1. Zr₁₂Tl₃Sn (101) surface (space group Pmmm, No. 47): r2SCAN surface energy per unit area 1.6 J m-2